Simulation summary

Compound, Symmetry, System, Method, Remark, Result
amorphous HfO2 film surface with an areal OH density of 6.7/nm², -, "chlorotrimethylsilane adsorbed, 1.19 nm² cell", r2SCAN+rVV10, not checked against measurements; one patch of a glass that a learned potential made, "adsorption energy for molecular (undissociated) adsorption, negative if favorable -0.86 eV"
Ga substituting for one Ru atom in the outermost plane of stepped Ru(10-15), -, -, r2SCAN+rVV10 on rescaled rev-vdW-DF2 geometries, the same calculation in rev-vdW-DF2 missed its lab check on pure metals, "energy change on replacing one ruthenium atom with gallium drawn from gaseous GaH3 less 3/2 H2, the removed atom going to solid ruthenium -3.59 eV; segregation energy relative to the equivalent site 3.9 Å below the surface (negative if this site is favored) -1.83 eV"
"InGaZnO4 (amorphous, low density, 5.24 g/cm³)", -, "Ga atom (bonded to 4 O; 3.36 Å from the defect) at an O vacancy holding two H (charge +2; as one H on metal and a hydroxyl; the missing O was bonded to 2 Ga and 1 Zn; nearest metals Ga at 1.8 Å, Zn at 2.0 Å, Ga at 2.7 Å, Zn at 3.1 Å and Zn at 3.6 Å)", r2SCAN, "such values missed their lab check; a learned potential made the glass; the sign means little, as η is near 1", ⁷¹Ga C_Q 18.5 MHz; asymmetry parameter η of the electric field gradient tensor 0.95
Si(100)-(2×1) with H-Si-Si-H surface dimers (one H per dimer atom), -, "reaction PH2(tBu) → PH(tBu)* + H* (opening one of the surface's Si-Si bonds; PH2(tBu) = (tert-butyl)phosphine), 1.18 nm² cell", HSE06-D3(BJ)//r2SCAN+rVV10, not checked against measurements, reaction energy from the separated reactants to the adsorbed products -0.63 eV
isolated neutral Co–Se diatomic system, -, lowest electronic state found, scalar-relativistic r2SCAN, -, HOMO energy at 1.2 Å -4.95 eV; HOMO energy at 1.3 Å -4.88 eV; HOMO energy at 1.4 Å -5.61 eV; HOMO energy at 1.5 Å -5.61 eV; HOMO energy at 1.6 Å -5.59 eV; HOMO energy at 1.8 Å -5.55 eV
Ti, #194, "O in an interstitial position (O(i)), under 1 bar of O2, if no compound forms", PBEsol on rescaled r2SCAN geometries, "the same calculation in r2SCAN missed its lab check on heats of solution; beyond the dilute limit, so only a formal value", "log₁₀ ceq (dissolved O atoms per host atom, T = 100 °C) 73.8; log₁₀ ceq (dissolved O atoms per host atom, T = 400 °C) 38.8; log₁₀ ceq (dissolved O atoms per host atom, T = 800 °C) 22.6"
Ta4N3, #139, "Cu impurity, an ordered alloy, rich limits set by the pure elements or spontaneous vacancies, ignoring other compounds", r2SCAN, not checked against measurements; this route is in doubt, "Ta-rich equilibrium activation enthalpy of interstitial diffusion, with its most stable site as the zero of energy 6.30 eV; N-rich equilibrium activation enthalpy of interstitial diffusion, with its most stable site as the zero of energy 6.58 eV"
CuAu-ordered AlGaAs2, -, "Na dopant on an Al site (Na(Al)), an ordered alloy", DD-RSH-CAM, this charge state isn't settled, "d_min(Na–As), q = +1 2.71 Å; sodium displacement from the lattice site in the +1 charge state 0.39 Å; d_min(Na–As), q = 0 2.68 Å; sodium displacement from the lattice site in the 0 charge state 0.30 Å; d_min(Na–As), q = -1 2.64 Å; sodium displacement from the lattice site in the -1 charge state 0.30 Å"
O2 adsorbed on the chlorine-terminated Si0.5Ge0.5(100) surface with a (2×1) dimer reconstruction and a single Cl on each dimer atom, -, "coverage 0.82 per nm², reacted: split into 2 × O (on Si), 1 O-O bond opened", rev-vdW-DF2//r2SCAN+rVV10, not checked against measurements; one random arrangement of the alloy; other products may be lower, reactive adsorption energy from the gas (negative if exothermic) -7.04 eV
interstitial hydrogen in amorphous Ga2O3, -, "charge -1, as a hydroxyl whose O is bonded to Ga at 1.89 Å, Ga at 1.96 Å, with the next O 1.76 Å from H", r2SCAN, a learned potential made the glass; this method's wavenumbers just missed their lab check, harmonic wavenumber of the O–H stretching mode 3410 1/cm; d(O–H) 0.980 Å; net charge on H by Bader partitioning 0.61 e
L12 ScAl3, -, r2SCAN structure, HSE06 + Boltzmann transport with a constant mean free path, the same calculation in r2SCAN missed its lab check, effective carrier density derived from the magnitude of the averaged Hall coefficient at 295 K 20.8 ×10²² cm⁻³; μH(295 K) per nm of mean free path 0.226 cm2/V·s
ZnO, -, "N–Li complex (N(O)–Li(Zn)), charge -1, C3v symmetry, local vibrational mode: the highest of 4, 2-fold degenerate", RPBE at r2SCAN's lattice, "its lab check passed, but had no case like this", harmonic vibrational frequency 622 1/cm
the reaction MoCl5* → MoCl4* + Cl* on Mo(321), -, -, harmonic transition-state theory on optB88-vdW//rev-vdW-DF2, the same calculation in rev-vdW-DF2 missed its lab check on barriers; the saddle has no imaginary mode on a rigid slab; it probably has a faster way to split; the saddle is mainly another motion than the bond's breaking; further bonds break past the saddle, "200 °C forward rate constant, log10(k/s⁻¹) 12.3; 300 °C forward rate constant, log10(k/s⁻¹) 12.3; 400 °C forward rate constant, log10(k/s⁻¹) 12.3; log10 of the backward rate constant in site⁻¹ s⁻¹ at 300 °C and unit coverages 0.7; log10 γ at 300 °C, γ = reaction probability per gas-surface collision 0.0"
AlCp adsorbed on Al/Co-terminated CoAl(110), -, -, r2SCAN+rVV10//rev-vdW-DF2, the same calculation in rev-vdW-DF2 missed its lab check; the slab's lower magnetic state isn't used, "formation energy (against AlCp(g)) -3.49 eV; formation energy with Al(s), CH4(g) and H2(g) as reference states 4.25 eV"
N/Ti-terminated TiN(100) with adsorbed CH3F, -, -, rev-vdW-DF2, -, "shortest F-Ti distance (adsorbate F, surface Ti) 2.37 Å; C–H bond distance in the adsorbate 1.10 Å; C–F bond distance in the adsorbate 1.42 Å"
amorphous SiO2 with 4.1 OH per nm², -, "surface O atom (bonded to Si, and to Si of the adsorbate; 0.4 Å below the adsorbate-free surface's top heavy atom) beside the adsorbed product of the step O-H* + Si(nPr)Cl3 → O-SiCl3* + C3H8, coverage 0.69 per nm²", HSE06 ΔSCF on r2SCAN+rVV10 geometries, "its lab check passed, but had no case like this; one small patch, and a learned potential made the glass; the surface is metastable, as it has a lower form; the product may have lower forms", O 1s XPS peak position on a binding-energy scale zeroed at the adsorbate-free surface's vacuum level and calibrated with one measured line 538.52 eV; XPS chemical shift of O 1s from the substrate component 0.35 eV
rhombohedral Sb2Te3, R-3m, Ru on Sb's site, DD-RSH-CAM, -, "d_min(Ru–Te), q = -1 2.67 Å; ruthenium displacement from the lattice site in the -1 charge state 0.31 Å"
"NH2/H-terminated GaN(10-10) (one NH2 on each top-layer Ga, one H on each top-layer N)", -, "C atom (in C6H6N; bonded to N and 2 C) of the adsorbed product of the step NH2* + aniline → NHPh* + NH3, coverage 1.01 per nm²", HSE06 ΔSCF on r2SCAN+rVV10 geometries, not checked against measurements; the product may have lower forms, binding-energy shift ΔEb of the C 1s photoemission peak from that of C bound to N and 2 C in gaseous benzenamine -1.72 eV
the first transition state in the aqueous cleavage of the Si-N bond of Si(NHSiH3)(OH)2-NHSiH3 (a cluster model of silicon nitride) by HF, -, "3 further explicit waters, etchant at 1 mol/L, associative path; at this point: Si-F forms", ωB97M-V/SMD//B3LYP-D4, -, Wiberg index of the scissile Si–N bond to the leaving group 0.82; charge of the central Si in Knizia's intrinsic atomic orbital scheme 1.86 e; intrinsic atomic orbital (IAO) charge of the departing nitrogen -1.19 e; Wiberg bond order (WBO) of the forming silicon–fluorine bond 0.14
amorphous In-Ga-O with In:Ga = 1:1, -, "O atom (bonded to 2 In and 1 Ga; 3.05 Å from the defect) at interstitial H (charge +1; as a hydroxyl; nearest metals Ga at 2.4 Å, Ga at 2.5 Å, In at 2.5 Å, In at 2.6 Å and Ga at 3.1 Å)", r2SCAN, such values missed their lab check; a learned potential made the glass, oxygen-17 quadrupolar coupling C_Q 5.73 MHz; asymmetry parameter η of the electric field gradient tensor 0.64
hydroxylated alpha-phase Al2O3 (0001) with 15.3 × 10¹⁴ bridging OH groups per cm², -, "O atom (in a molecule with no bond to the surface; bonded to H and C; donating an H bond to O) of intact adsorbed HCOOH, coverage 0.73 per nm²", r2SCAN ΔSCF on r2SCAN+rVV10 geometries, -, "O 1s XPS peak position on a binding-energy scale zeroed at the adsorbate-free surface's vacuum level and calibrated with one measured line 537.79 eV; XPS chemical shift of O 1s from the substrate component 3.55 eV; O 1s CLS in the initial-state approximation, relative to the substrate peak 2.63 eV; O 1s core-level shift from the substrate line (final-state part only) 0.92 eV"
wurtzite BeO with Zn on 16.7% of the cation sites, -, "stress-free, one quasi-random Be40Zn8O48 cell", LDA, not checked against measurements, "κ⊥ (static, perpendicular to c, fixed strain) 7.29; low-frequency dielectric constant for E ∥ c, clamped cell 8.11; high-frequency relative permittivity ε∞ perpendicular to c 3.32; high-frequency dielectric constant parallel to the c axis 3.39"
reaction Hdmap* → dmap* + H* on Ni(111), -, "Hdmap: 1-dimethylamino-2-propanol, dmap: 1-dimethylamino-2-propoxide", harmonic transition-state theory on RPBE//rev-vdW-DF2, "the reactant is unbound in this method, so this means little", "200 °C forward rate constant, log10(k/s⁻¹) 4.7; 300 °C forward rate constant, log10(k/s⁻¹) 6.0; 400 °C forward rate constant, log10(k/s⁻¹) 6.9"
α-quartz GeO2, P3121, Ru on Ge's site, HSE06, less sure for a partly filled d or f shell; the host's gap may be too narrow, (2+/1+) thermodynamic transition level above the valence band edge 1.50 eV; (2+/1+) thermodynamic transition level below the conduction band edge 4.35 eV; (1+/0) thermodynamic transition level above the valence band edge 2.79 eV; donor ionization energy (1+/0) 3.06 eV; acceptor ionization energy (0/1-) 4.84 eV; (0/1-) thermodynamic transition level below the conduction band edge 1.02 eV
amorphous In-Ga oxide (In:Ga = 1:2), -, "O atom (bonded to 3 In and 1 Ga; 3.31 Å from the defect) at an O vacancy (charge +2; the missing O was bonded to 2 In and 1 Ga; nearest metals Ga at 2.1 Å, In at 2.4 Å, In at 2.7 Å, Ga at 3.0 Å and Ga at 3.4 Å)", LAK on r2SCAN geometries, such values missed their lab check; a learned potential made the glass, oxygen-17 quadrupolar coupling C_Q 2.78 MHz
pristine W(110), -, "reaction Hf(NMe2)4 → Hf(NMe2)3* + NMe2* (Hf(NMe2)4 = tetrakis(dimethylamido)hafnium) at a full inhibitor layer of HCOOH (bound by HCOOH → CHO2* + ½ H2; 7.4 per nm²), less one molecule per cell,, 1.48 nm² cell, gas at 10 Pa", transition-state theory on optB88-vdW//r2SCAN+rVV10, "not checked against measurements; the inhibitors move aside, over an unknown barrier; the product can fall back, so it assumes a further step that takes 1 s; with estimated vibrations", "log₁₀ of the net reaction rate per surface site (s⁻¹) at 150 °C, side reactions ignored -16.7; log₁₀ of the net reaction rate per surface site (s⁻¹) at 250 °C, side reactions ignored -17.2; log₁₀ of the net reaction rate per surface site (s⁻¹) at 350 °C, side reactions ignored -17.6"
aqueous [Y(HO2)2(OH)(H2O)3], -, "distorted dodecahedral, singlet, ligand bound by 2 O and 2 OH, protonated at coordinated O ×2; ligand, in any protonation state: peroxide", ωB97M-V/SMD//B3LYP-D4 with no outer waters, -, HOMO eigenvalue -9.550 eV; orbital energy of the possibly diffuse LUMO 0.549 eV; ΔG_solv (implicit solvent) -263.9 kJ/mol; dipole moment μ 17.26 D
"Ca and Ti co-doped wurtzite AlN (16.7% and 16.7% of cation sites, respectively)", -, "(0001) film at -3% biaxial strain, one quasi-random Al32Ca8Ti8N48 cell, single domain", LDA, not checked against measurements, "stress-form piezoelectric constant (e33) 1.12 C/m2; stress-form piezoelectric constant (e31) -0.75 C/m2; stress-form piezoelectric constant (e15) -0.55 C/m2; piezoelectric modulus e31,f of a laterally clamped film -1.24 C/m2"
the gas-phase ion-pair formation e⁻ + BH(NH2) → B(NH2)⁺ + H⁻ + e⁻, -, -, B2GP-PLYP-D3(BJ)//ωB97X-D3(BJ), not checked against measurements, thermochemical reaction threshold ΔE(0 K) 11.35 eV
gas-phase reaction VCp2 + H2O → VCp(OH) + CpH, -, -, ωB97M(2)//PBE0-D3(BJ), not checked against measurements; the saddle lies below the separated products; the barrier from the reactants' complex may be much higher, "one-step enthalpic barrier at 298 K, measured from the isolated reactants 120.4 kJ/mol"
the gas-phase ion-pair formation e⁻ + CoBr(CO) → Co(CO)⁺ + Br⁻ + e⁻, -, -, PBE0-D3(BJ)//ωB97X-D3(BJ), not checked against measurements, thermochemical reaction threshold ΔE(0 K) 7.73 eV
complex of Ta(C2H5)Cl4 with Al(C2H5)2Cl formed when TaCl5 and Al(C2H5)3 exchange ligands in the gas phase, -, singlet, PBE0-D3(BJ)//ωB97X-D3(BJ), not checked against measurements, enthalpy change from the free reactants at 298 K -125.3 kJ/mol